DFT results

Pb4 S4 Se1 Zn1 in P1, #1 by DFT-PBEsol → hole mass (harmonic mean over directions) 0.259 m_e
Mg2 S4 Si1 in P-3m1, #164 by DFT (r2SCAN) → mean electron mass 0.34 electron masses
Co2 Fe1 Pt4 Ru2 in Cm, #8 by DFT-PBEsol → net moment 0.68 μB per atom
LaScNb2Si2 in Ima2 by hybrid DFT (HSE06) → density of states within about 0.4 eV of the Fermi level 0.537 states/eV per atom
LaTlS2 in R-3m, on the lattice of LaTlSe2 by DFT (r2SCAN) → mean distance to the nearest neighbour 3.084 Å, mean distance from the S site to its 6 nearest neighbours 3.206 Å
Pb5 Se1 Sn1 Te5 in Cm, #8 by PET-OMAD-S (machine-learned potential) → bulk modulus 42 GPa
Cu1 Pt5 in P-62m, #189 by EAM (force field) → bulk modulus 249 GPa
Sr4Sb2S in I4/mmm by hybrid DFT (HSE06) → theoretical smallest direct gap 1.511 eV, hole mass (harmonic mean over directions) 0.342 m_e
Au1 Ni8 Pd1 Sn2 in P-1, #2, at 7.5 gigapascals by DFT (r2SCAN) → volume 12.4 Å³ per atom
Ba1 Ge1 Na2 S1 Se3 in Cm, #8, (001) plane strained biaxially by -1% by DFT-PBEsol → hole mass (harmonic mean over directions) 0.923 m_e, energy relative to the unstrained cell 1.104 meV/atom, mean in-plane stress, positive in tension -0.530 GPa
Ba2 Mo2 N1 O5 in P4/mmm, #123 by DFT-PBEsol → elastic constant C33 368.5 GPa, elastic constant C44 104.4 GPa, Poisson's ratio (Hill average) 0.259, longitudinal speed of sound in a polycrystal 6.955 km/s, transverse speed of sound in a polycrystal 3.964 km/s, elastic Debye temperature 559.4 K
Co4 Pt1 Ti5 in P4/mmm, #123 by SevenNet-l3i5 (machine-learned potential) → energy of formation -0.52 eV per atom